First-principles data

When Al2CrO5 (space group Cmcm) is calculated with r2SCAN+U, the mean Bader charge (Al) is 2.59 e, the mean Bader charge (Cr) is 2.09 e and the mean Bader charge (O) is -1.46 e.

When C7H3NO4Pb (space group P21/c) is calculated with r2SCAN+rVV10, the mean Bader charge (Pb) is 1.53 e, the mean Bader charge (C) is 0.65 e, the mean Bader charge (O) is -1.26 e, the mean Bader charge (N) is -1.32 e and the mean Bader charge (H) is 0.10 e.

We ran DFT (r2SCAN) on Ti6VNi5 (space group P2/m) and found that its mean Bader charge (Ti) is 1.20 e, its mean Bader charge (V) is -0.08 e and its mean Bader charge (Ni) is -1.42 e.

When Ni2Pd2Pt (space group Immm) is calculated with DFT (r2SCAN), the mean Bader charge (Ni) is 0.38 e, the mean Bader charge (Pd) is -0.14 e and the mean Bader charge (Pt) is -0.47 e.

We ran r2SCAN+rVV10 on C14H18O8 (space group P21) and found that its mean Bader charge (C) is 0.58 e, its mean Bader charge (H) is 0.08 e and its mean Bader charge (O) is -1.19 e.

When RhPt (space group I41/amd) is calculated with DFT (r2SCAN), the mean Bader charge (Rh) is 0.19 e and the mean Bader charge (Pt) is -0.19 e.

We ran r2SCAN+rVV10 on Rb2TeS2 (space group Cmc21) and found that its mean Bader charge (Rb) is 0.80 e, its mean Bader charge (Te) is 0.38 e and its mean Bader charge (S) is -0.99 e.

When Sr6Ca2Co5Fe3O24 (space group P1) is calculated with r2SCAN+U, the mean Bader charge (Sr) is 1.63 e, the mean Bader charge (Ca) is 1.64 e, the mean Bader charge (Co) is 1.75 e, the mean Bader charge (Fe) is 1.96 e and the mean Bader charge (O) is -1.15 e.

When CeNi4PdH7 (space group F-43m) is calculated with DFT (r2SCAN), the mean Bader charge (Ce) is 1.67 e, the mean Bader charge (Ni) is 0.12 e, the mean Bader charge (Pd) is 0.09 e and the mean Bader charge (H) is -0.32 e.

When Y2Co5B4 (space group Fmmm) is calculated with DFT (r2SCAN), the mean Bader charge (Y) is 1.70 e, the mean Bader charge (Co) is -0.26 e and the mean Bader charge (B) is -0.52 e.

When VAs2 (vanadium diarsenide) (space group C2/m) is calculated with DFT (r2SCAN), the mean Bader charge (V) is 1.13 e and the mean Bader charge (As) is -0.57 e.

We ran DFT (r2SCAN) on Y13Sc3 (space group Amm2) and found that its mean Bader charge (Sc) is -0.20 e.

We ran DFT (r2SCAN) on K3LaGe2O7 (space group P63/mmc) and found that its mean Bader charge (K) is 0.87 e, its mean Bader charge (La) is 2.20 e, its mean Bader charge (Ge) is 2.45 e and its mean Bader charge (O) is -1.39 e.

We ran r2SCAN+U on NaIn2VF6 (space group R-3m) and found that its mean Bader charge (Na) is 0.91 e, its mean Bader charge (In) is 0.94 e, its mean Bader charge (V) is 2.11 e and its mean Bader charge (F) is -0.82 e.

We ran DFT (r2SCAN) on Pd8B2As (space group C2/m) and found that its mean Bader charge (Pd) is -0.11 e, its mean Bader charge (B) is 0.38 e and its mean Bader charge (As) is 0.09 e.

We ran r2SCAN+rVV10 on Tl2BaTiS4 (space group Pmn21) and found that its mean Bader charge (Tl) is 0.58 e, its mean Bader charge (Ba) is 1.52 e, its mean Bader charge (Ti) is 1.79 e and its mean Bader charge (S) is -1.12 e.

When BaS2 (barium disulfide) (space group Immm) is calculated with r2SCAN+rVV10, the mean Bader charge (Ba) is 1.51 e and the mean Bader charge (S) is -0.75 e.

We ran DFT (r2SCAN) on ordered Hf0.2Zr0.8 (space group Imma) and found that its mean Bader charge (Hf) is -0.16 e and its mean Bader charge (Zr) is 0.04 e.

When CrNbTe4 (space group P2/m) is calculated with r2SCAN+rVV10, the mean Bader charge (Cr) is 0.97 e, the mean Bader charge (Nb) is 1.33 e and the mean Bader charge (Te) is -0.57 e.

We ran DFT (r2SCAN) on Ti11Ir4Ga9 (space group Cmmm) and found that its mean Bader charge (Ti) is 1.23 e, its mean Bader charge (Ir) is -1.83 e and its mean Bader charge (Ga) is -0.68 e.

We ran DFT (r2SCAN) on NiPd2Zn (space group I4/mmm) and found that its mean Bader charge (Ni) is 0.25 e, its mean Bader charge (Pd) is -0.37 e and its mean Bader charge (Zn) is 0.50 e.

We ran DFT (r2SCAN) on In8Ga5Sn (space group I-4) and found that its mean Bader charge (In) is 0.14 e, its mean Bader charge (Ga) is -0.20 e and its mean Bader charge (Sn) is -0.16 e.

We ran r2SCAN+U+rVV10 on NaTlFe2Cl8 (space group C2/m) and found that its mean Bader charge (Na) is 0.89 e, its mean Bader charge (Tl) is 0.81 e, its mean Bader charge (Fe) is 1.62 e and its mean Bader charge (Cl) is -0.62 e.

We ran r2SCAN+U on Fe(PO4)F (space group C2/c) and found that its mean Bader charge (Fe) is 2.13 e, its mean Bader charge (P) is 3.89 e, its mean Bader charge (O) is -1.33 e and its mean Bader charge (F) is -0.72 e.

When Ge4Te9 (space group Pca21) is calculated with r2SCAN+rVV10, the mean Bader charge (Ge) is 0.42 e and the mean Bader charge (Te) is -0.19 e.

We ran DFT (r2SCAN) on Ag2Rh2TiS6 (space group C2/m) and found that its mean Bader charge (Ag) is 0.52 e, its mean Bader charge (Rh) is 0.61 e, its mean Bader charge (Ti) is 1.89 e and its mean Bader charge (S) is -0.69 e.

When AuAsTe (space group Cm) is calculated with r2SCAN+rVV10, the mean Bader charge (Au) is -0.22 e, the mean Bader charge (As) is 0.08 e and the mean Bader charge (Te) is 0.14 e.

When C22H34O4 (space group P-1) is calculated with r2SCAN+rVV10, the mean Bader charge (C) is 0.13 e, the mean Bader charge (H) is 0.05 e and the mean Bader charge (O) is -1.13 e.

When CsHf2(AsO4)3 (space group R-3c) is calculated with DFT (r2SCAN), the mean Bader charge (Cs) is 0.91 e, the mean Bader charge (Hf) is 2.83 e, the mean Bader charge (As) is 2.93 e and the mean Bader charge (O) is -1.28 e.

When Sr2Pd4Bi3 (space group Cmce) is calculated with DFT (r2SCAN), the mean Bader charge (Sr) is 1.38 e, the mean Bader charge (Pd) is -0.63 e and the mean Bader charge (Bi) is -0.08 e.

When K3Ba2PaSe6 (space group C2/m) is calculated with r2SCAN+rVV10, the mean Bader charge (K) is 0.81 e, the mean Bader charge (Ba) is 1.43 e, the mean Bader charge (Pa) is 2.21 e and the mean Bader charge (Se) is -1.25 e.

We ran r2SCAN+rVV10 on AgIn3P2Se2 (space group P-4m2) and found that its mean Bader charge (Ag) is 0.33 e, its mean Bader charge (In) is 1.02 e, its mean Bader charge (P) is -0.95 e and its mean Bader charge (Se) is -0.75 e.